DFT results

CdZn₃S₄ (Cm, No. 8)
functional: DFT (PBEsol)
S-site bond length averaged over the 4 nearest neighbours: 2.376 Å